Computed values

* La2Ni2GeSi [P-6m2], (11-20) surface, 6.1 Å film: HISS workfunction 3.33 eV
* MgLaInSiO6 [I-4]: DFT (r2SCAN) E_f -2.85 eV/atom